First-principles data

Q: What does DFT-PBEsol give for Ag4Al (space group #12)?
A: The cell length a is 8.982 Å, the b lattice parameter is 4.041 Å and the c-axis lattice parameter is 6.352 Å.

Task: estimate the DFT-r2SCAN result for Ba2TiS3Se (space group #71).
Answer: cell length a 4.761 Å, b lattice parameter 4.962 Å, c-axis lattice parameter 15.79 Å, density 4.429 g/cc, mean distance to the closest neighbouring atom 2.638 Å and shortest nearest-neighbor distance 2.381 Å

Task: estimate the DFT-r2SCAN result for TaPt3Ni (space group #15).
Answer: cell length a 4.754 Å, b lattice parameter 13.92 Å, c-axis lattice parameter 4.715 Å, density 18.61 g/cc, mean distance to the closest neighbouring atom 2.706 Å and β angle of the conventional unit cell 109.3 degrees

Q: What does DFT-r2SCAN give for Sc substituting for Al (12-fold site) in Fe5Al8 (space group I-43m) (1 in 16)?
A: The cell length a is 8.849 Å, the avg. dopant–NN distance (12 neighbors) is 2.737 Å and the change in average atomic volume is 2.832 %.

Q: What does DFT-PBEsol give for La3AgN (space group #63)?
A: The cell length a is 3.689 Å, the b lattice parameter is 13.45 Å and the c-axis lattice parameter is 10.01 Å.

Q: What does DFT-HSE06 give for a germanium-on-silicon substitution (4-fold site) in Co3Si7 (space group #229) (3.57% Ge)?
A: The cell length a is 7.881 Å, the avg. dopant–NN distance (4 neighbors) is 2.360 Å and the change in average atomic volume is 0.482 %.

Q: What does DFT-PBEsol give for an iron-on-palladium substitution (site 2 of 3) in palladium monoselenide (space group #84) (1 in 16)?
A: The cell length a is 6.690 Å, the c-axis lattice parameter is 6.930 Å, the avg. dopant–NN distance (4 neighbors) is 2.375 Å and the change in average atomic volume is -0.450 %.

Task: estimate the DFT-r2SCAN result for Hf12TiAl3 (space group #123).
Answer: cell length a 4.344 Å and c-axis lattice parameter 17.36 Å

Task: estimate the r2SCAN+rVV10 result for GeSiS3 (space group #14).
Answer: cell length a 7.047 Å, b lattice parameter 10.50 Å, c-axis lattice parameter 6.562 Å, density 2.819 g/cc, mean distance to the closest neighbouring atom 2.179 Å and β angle of the conventional unit cell 107.2 degrees

Q: What does DFT-PBEsol give for InBiSe2 (space group #8)?
A: The cell length a is 7.174 Å, the b lattice parameter is 4.143 Å, the c-axis lattice parameter is 7.973 Å, the density is 7.080 g/cc, the mean distance to the closest neighbouring atom is 2.968 Å and the avg. distance from Se to its 6 NNs is 3.059 Å.

Q: What does DFT-r2SCAN give for a cobalt-on-ruthenium substitution in B20 ruthenium monosilicide (1 in 16)?
A: The cell length a is 4.691 Å, the avg. dopant–NN distance (13 neighbors) is 2.654 Å and the change in average atomic volume is -0.924 %.

Q: What does DFT-r2SCAN give for a lead-on-tin substitution (next to 3 Ge and 1 Sn) in ordered Sn0.4Ge0.6 (space group #8) (1 in 12)?
A: The cell length a is 7.379 Å, the b lattice parameter is 21.51 Å, the c-axis lattice parameter is 4.261 Å, the avg. dopant–NN distance (4 neighbors) is 2.743 Å and the change in average atomic volume is 0.618 %.

Task: estimate the DFT-r2SCAN result for a gold-on-platinum substitution (9-fold site) in LaPt3B (space group #99) (5.56% Au).
Answer: cell length a 4.047 Å, c-axis lattice parameter 5.148 Å, average distance from the impurity site to its closest neighbour 2.236 Å and change in average atomic volume 0.540 %

Task: estimate the DFT-HSE06 result for a nitrogen-on-sulfur substitution (site 3 of 5) in Rb4In2S5 (space group #2) (5% N).
Answer: cell length a 7.702 Å, b lattice parameter 9.438 Å, c-axis lattice parameter 10.87 Å, avg. dopant–NN distance (2 neighbors) 2.176 Å and change in average atomic volume -0.956 %

Task: estimate the DFT-r2SCAN result for a sulfur-on-boron substitution in MoAlB4 (space group #71) (1 in 16).
Answer: cell length a 2.981 Å, b lattice parameter 5.229 Å, c-axis lattice parameter 7.215 Å, avg. dopant–NN distance (3 neighbors) 1.928 Å and change in average atomic volume 8.959 %

Q: What does DFT-r2SCAN give for ordered In0.2Ga0.8P (space group #82)?
A: The cell length a is 8.755 Å and the c-axis lattice parameter is 5.544 Å.

Q: What does DFT-r2SCAN give for Sn4Sb3Te (space group #65)?
A: The cell length a is 8.774 Å, the b lattice parameter is 12.38 Å and the c-axis lattice parameter is 4.346 Å.

Q: What does DFT-r2SCAN give for a tantalum-on-cadmium substitution in stannite Cu2CdSiTe4 (space group #121) (12.5% Ta)?
A: The cell length a is 6.142 Å, the c-axis lattice parameter is 11.89 Å, the avg. dopant–NN distance (4 neighbors) is 2.668 Å and the change in average atomic volume is 0.126 %.

Q: What does DFT-r2SCAN give for Sc2NbSi2 (space group #127)?
A: The cell length a is 6.894 Å and the c-axis lattice parameter is 3.777 Å.

Q: What does DFT-r2SCAN give for Hg substituting for Ag in AuAgC4N4 (space group P2/c) (1 in 4)?
A: The cell length a is 5.911 Å, the b lattice parameter is 5.392 Å, the c-axis lattice parameter is 13.43 Å, the avg. dopant–NN distance (4 neighbors) is 2.510 Å and the change in average atomic volume is 1.502 %.

Task: estimate the DFT-r2SCAN result for In substituting for Zn in LaZnNiGe2 (space group I-4m2) (1 in 5).
Answer: cell length a 4.204 Å, c-axis lattice parameter 10.49 Å, avg. dopant–NN distance (4 neighbors) 2.608 Å and change in average atomic volume 1.986 %

Task: estimate the DFT-r2SCAN result for Fr2Ni3S4 (space group Fmmm).
Answer: cell length a 5.938 Å, b lattice parameter 10.11 Å, c-axis lattice parameter 15.46 Å, density 5.372 g/cc, mean distance to the closest neighbouring atom 2.500 Å and shortest nearest-neighbor distance 2.204 Å

Task: estimate the DFT-r2SCAN result for an arsenic-on-chromium substitution in trichromium silicide (space group #223) (1 in 24).
Answer: cell length a 4.500 Å, avg. dopant–NN distance (14 neighbors) 2.652 Å and change in average atomic volume 1.325 %

Task: estimate the DFT-r2SCAN result for Rh7Ni (space group #225).
Answer: cell length a 7.552 Å

Q: What does DFT-r2SCAN give for Sr5Ag2Zn (space group #69)?
A: The cell length a is 12.01 Å, the b lattice parameter is 12.03 Å and the c-axis lattice parameter is 15.94 Å.

Task: estimate the DFT-r2SCAN result for a sulfur-on-selenium substitution (next to 3 Ca and 3 La) in Ca2LaSe3 (space group #164) (1 in 12).
Answer: cell length a 4.204 Å, c-axis lattice parameter 10.46 Å, avg. dopant–NN distance (6 neighbors) 2.945 Å and change in average atomic volume -0.912 %

Q: What does DFT-r2SCAN give for Ta substituting for Hf in C15 HfFe2 (space group Fd-3m) (6.25% Ta)?
A: The cell length a is 7.020 Å, the avg. dopant–NN distance (16 neighbors) is 2.926 Å and the change in average atomic volume is -0.376 %.

Q: What does DFT-r2SCAN give for Ag2AlAsS4 (space group #1)?
A: The cell length a is 5.032 Å, the b lattice parameter is 6.240 Å and the c-axis lattice parameter is 6.415 Å.

Q: What does DFT-r2SCAN give for an iron-on-ruthenium substitution in layered perovskite SRO214 (space group #139) (1 in 5)?
A: The cell length a is 3.897 Å, the c-axis lattice parameter is 12.63 Å, the avg. dopant–NN distance (6 neighbors) is 1.998 Å and the change in average atomic volume is 1.116 %.

Task: estimate the HSE06+D3 result for Bi2Se2S (space group #12).
Answer: cell length a 7.075 Å, b lattice parameter 4.085 Å, c-axis lattice parameter 9.996 Å, density 7.191 g/cc, mean distance to the closest neighbouring atom 2.858 Å and avg. distance from Se to its 3 NNs 2.829 Å

Task: estimate the DFT-r2SCAN result for a silicon-on-germanium substitution (site 7 of 7) in ordered Sn0.125Ge0.875 (space group #44) (1 in 28).
Answer: cell length a 4.077 Å, b lattice parameter 26.82 Å, c-axis lattice parameter 7.077 Å, avg. dopant–NN distance (4 neighbors) 2.446 Å and change in average atomic volume -0.463 %

Q: What does DFT-r2SCAN give for BaLa2Co (space group #164)?
A: The cell length a is 4.140 Å, the c-axis lattice parameter is 9.964 Å, the density is 5.323 g/cc, the mean distance to the closest neighbouring atom is 3.122 Å and the shortest nearest-neighbor distance is 2.782 Å.